formula  case  theory  remark  result
solid Ir(C13H19)(cod) (C13H19 has SMILES C=C(C)[CH-]C1=CCC2CC1C2(C)C)  molecules packed in space group P21, Z(primitive) = 4  r²SCAN-D4//rev-vdW-DF2  the same calculation in rev-vdW-DF2 missed its lab check on differences between like compounds  static sublimation energy (no vibrations) 111.2 kJ/mol; sublimation enthalpy at 298 K (estimated as the static energy minus 2RT) 106.2 kJ/mol; D4 dispersion part of the static sublimation energy 82.5 kJ/mol
gas-phase dissociative ionization e⁻ + CH2Ph → Ph + CH2⁺ + 2 e⁻  parent molecule: benzyl radical  ωB97M-V//ωB97X-D3(BJ)  not checked against measurements  thermochemical threshold energy at 0 K 15.58 eV